DFT results

[PBE0-D3(BJ)//ωB97X-D3(BJ)] dissociative electron attachment to gas-phase MoO(NH2)2 yielding O⁻ and Mo(NH2)2 (remark: not checked against measurements; a ground state's spin is unsure): thermodynamic threshold (T = 0 K) = 4.85 eV
[r²SCAN-D4//ωB97X-D3(BJ)] the gas-phase dissociative electron attachment e⁻ + TaCl3(OtBu) → TaCl2(OtBu) + Cl⁻ (remark: not checked against measurements): thermodynamic threshold (T = 0 K) = 0.86 eV
[PBE0-D3(BJ)//ωB97X-D3(BJ)] dissociative attachment process e + ZrCl(OH)3 → Cl + Zr(OH)3⁻ in the gas phase (remark: not checked against measurements): thermodynamic threshold (T = 0 K) = 4.88 eV
[ωB97M-V//ωB97X-D3(BJ)] dissociative attachment process e + TeOF4 → O + TeF4⁻ in the gas phase (remark: not checked against measurements; unsure, as CCSD(T) disagrees): thermodynamic threshold (T = 0 K) = -0.44 eV
[ωB97M-V//ωB97X-D3(BJ)] gas-phase dissociative electron attachment e⁻ + Ta(vinyl)F4 → TaF4 + C2H3⁻ (remark: not checked against measurements): thermodynamic threshold (T = 0 K) = 2.68 eV
[r²SCAN-D4//ωB97X-D3(BJ)] the gas-phase ion-pair formation e⁻ + BEtCl → BCl⁻ + C2H5⁺ + e⁻ (remark: not checked against measurements): thermodynamic threshold (T = 0 K) = 10.90 eV
[ωB97M-V//ωB97X-D3(BJ)] gas-phase DEA reaction e⁻ + RuO → Ru⁻ + O (remark: not checked against measurements; an atom's spin-orbit lowering may be too small): thermodynamic threshold (T = 0 K) = 3.71 eV
[PBE0-D3(BJ)//ωB97X-D3(BJ)] dissociative ionization of gaseous PCl2(NCO) to PCl2⁺ + NCO + 2e⁻ by electron impact (remark: not checked against measurements): thermodynamic threshold (T = 0 K) = 12.22 eV
[ωB97M-V//ωB97X-D3(BJ)] gas-phase electron–GeCl2I collision process yielding the GeCl2⁺ fragment ion, a neutral I atom and 2 free electrons (remark: not checked against measurements): thermodynamic threshold (T = 0 K) = 10.78 eV
[ωB97M-V//ωB97X-D3(BJ)] ion-pair production in the gas phase (e + SbHF2 → SbHF⁺ + F⁻ + e) (remark: not checked against measurements): thermodynamic threshold (T = 0 K) = 9.94 eV
[CCSD(T)//ωB97X-D3(BJ)] dissociative attachment process e + ZrFCl → Cl + ZrF⁻ in the gas phase (remark: not checked against measurements): thermodynamic threshold (T = 0 K) = 4.22 eV
[B2GP-PLYP-D3(BJ)//ωB97X-D3(BJ)] dissociative attachment process e + WSCl3 → Cl + WSCl2⁻ in the gas phase (remark: not checked against measurements; a ground state's spin is unsure): thermodynamic threshold (T = 0 K) = 1.96 eV
[PBE0-D3(BJ)//ωB97X-D3(BJ)] gas-phase electron–CrO2F2 collision process yielding the CrOF2⁺ fragment ion, a neutral O atom and 2 free electrons (remark: not checked against measurements; the double hybrid and the other functionals disagree): thermodynamic threshold (T = 0 K) = 14.88 eV
[PBE0-D3(BJ)//ωB97X-D3(BJ)] the gas-phase ion-pair formation e⁻ + CF3SF5 → SF4CF3⁺ (as loosely held pieces) + F⁻ + e⁻, parent molecule: trifluoromethylsulfur pentafluoride (remark: not checked against measurements): thermodynamic threshold (T = 0 K) = 7.80 eV
[r²SCAN-D4//ωB97X-D3(BJ)] gas-phase ion-pair formation e⁻ + Nb(NtBu)Cl3 → NbCl3⁻ + NtBu⁺ (rearranged) + e⁻ (remark: not checked against measurements; the double hybrid and the other functionals disagree): thermodynamic threshold (T = 0 K) = 9.46 eV
[r²SCAN-D4//ωB97X-D3(BJ)] gas-phase dissociative attachment (e + Ru(NH2)3 → NH2⁻ + Ru(NH2)2) (remark: not checked against measurements; a ground state's spin is unsure): thermodynamic threshold (T = 0 K) = 2.76 eV